DFT results

r²SCAN, averaged at 300 K run on B4 zinc(II) oxide finished: average effective mass of holes = 1.87 m₀; vs lab value: hole mass 0.59 m_e (wurtzite)